Simulation summary

| compound | symmetry | system | functional | result |
|---|---|---|---|---|
| Mo$_{2}$BaRb$_{2}$O$_{8}$ | R$\bar{3}$m | - | r2SCAN+rVV10 | ρ$_{calc}$ 4.54 g/cc; ΔE vs. competing phases -10 meV/atom; cohesive energy 5.51 eV atom⁻¹ |
| HfHgO$_{3}$ | R$\bar{3}$c | compare: mixture | LDA | DFT-LDA atomic volume 12.57 Å³/atom; E$_{f}$ (LDA) -2.438 eV atom⁻¹ |